crystal, symmetry, system, method, remark, result
ZrSi2, Cmcm, "Ni on Si's site, the 4c Si site whose nearest neighbor is Si at 2.60 Å", r²SCAN, not checked against measurements, "formation energy relative to that of Ni's most stable site (extreme Zr-rich limit, where a native defect costs no energy) 0.10 eV; formation energy relative to that of Ni's most stable site (extreme Si-rich limit, where a native defect costs no energy) 1.44 eV; formation energy relative to that of Ni's most stable site (chemical potentials midway between their two extremes) 0.10 eV"
CuAl, C2/m, "Ni_Al defect, Al sublattice 2d, lattice parameter β = 125°", GGA-PBEsol, not checked against measurements, "formation energy relative to that of Ni's most stable site (extreme Cu-rich limit, where a native defect costs no energy) 0.64 eV; formation energy relative to that of Ni's most stable site (extreme Al-rich limit, where a native defect costs no energy) 1.57 eV; formation energy relative to that of Ni's most stable site (chemical potentials midway between their two extremes) 1.11 eV"